C40 niobium digermanide by r²SCAN -> average volume per atom 16.2 Å3/atom
HfGe2N4 (R-3m), NM calculation by r2SCAN+rVV10 -> ΔH_f -0.73 eV/atom
PdCaH2(101) slab (P4/mmm), same facet, different termination by r²SCAN -> surface energy per unit area 0.74 J m⁻²
SnThBr6 (P42/m) by r2SCAN+rVV10 -> magnetic moment per atom 0.00 μB/atom